We ran RPBE//rev-vdW-DF2 on the reaction RhO(EtCp)* → Rh(EtCp)* + O* on Rh(211) (remark: a bond is so stretched that an adsorbate may be little more than its pieces; the barrier may be far too high, as the path may not begin at the reactant's lowest pose) and found that its reaction barrier measured from the adsorbed reactant is 0.53 eV.

We ran RPBE//rev-vdW-DF2 on the reaction SiH2Cl* → SiH2* + Cl* on Si-terminated hexagonal MoSi2(10-11) (remark: a pose with a barely broken bond is lower; the path may rise further; only an estimate, as no saddle converged) and found that its reaction barrier measured from the adsorbed reactant is 0.04 eV.

When the reaction MoOI3* → MoOI2* + I* on Mo(110) precovered with 8.0 O per nm² (1.12 nm² cell) is calculated with r²SCAN+rVV10//rev-vdW-DF2 (remark: the same calculation in rev-vdW-DF2 missed its lab check on clean surfaces' barriers; the layer rearranges into a higher form than its reference, and a lower one may exist; the barrier may be too high, as the path starts above the reactants' lowest state; the saddle has no imaginary mode on a rigid slab), the reaction barrier measured from the adsorbed reactant is 0.60 eV and the reverse reaction barrier with respect to separately adsorbed products is 0.85 eV.

When CH$_{3}$CHO* dissociation to CH$_{3}$CO* + H* at the (10-15) surface of ruthenium is calculated with optB88-vdW//rev-vdW-DF2 (remark: the same calculation in rev-vdW-DF2 missed its lab check), the reaction barrier measured from the adsorbed reactant is 0.13 eV and the E$_{TS}$ − E(gas-phase reactant) is -1.57 eV.